HSE06 run on monoclinic BaSrAl2Nb2O10 [No. 5] finished: ΔH_f = -3.1 eV/atom
PBEsol run on monoclinic Sc5SeS5 [No. 12] finished: ΔH_f = -2.0 eV/atom
PBEsol run on trigonal CoNiCu2 [No. 156] finished: ΔH_f = 0.0 eV/atom
SOGGA run on rhombohedral Ta3Nb3Mo2 [No. 166] finished: ΔH_f = 0.0 eV/atom
r2SCAN+SOC run on rhombohedral SrMgAuAg [No. 160] (remark: doubtful: it includes the strain energy of another functional's geometry) finished: ΔH_f = -0.5 eV/atom
r2SCAN run on rhombohedral Zr2S3 [No. 148] finished: ΔH_f = -1.8 eV/atom
MACE-MPA-0 (machine-learned potential) run on rhombohedral Hf3O [No. 167] finished: ΔH_f = -1.4 eV/atom
vdW-DF2 run on tetragonal Hf5Co4Pd [No. 123] (remark: doubtful: it includes the strain energy of another functional's geometry) finished: ΔH_f = -0.4 eV/atom
HSE06 run on Ni4SnGeS8 [F-43m] finished: ΔH_f = -0.2 eV/atom
rVV10 run on monoclinic Pt4S5Te3 [No. 6] finished: ΔH_f = -0.4 eV/atom
r2SCAN run on tetragonal Ba4Ru4As3P [No. 107] finished: ΔH_f = -0.8 eV/atom
MACE-MPA-0 (machine-learned potential) run on monoclinic Mn3FeCo10 [No. 6] finished: ΔH_f = 0.0 eV/atom
PBEsol run on orthorhombic YAgTeS [No. 35] finished: ΔH_f = -1.1 eV/atom
LDA run on hexagonal Zr2Sn [No. 194] (remark: doubtful: it includes the strain energy of another functional's geometry) finished: ΔH_f = -0.5 eV/atom
optPBE-vdW run on CaNiGa2 [Cmcm] (remark: doubtful: it includes the strain energy of another functional's geometry) finished: ΔH_f = -0.5 eV/atom
HSE06+D3(BJ) run on In5Ga3Se5S3 [P3m1] finished: ΔH_f = -0.6 eV/atom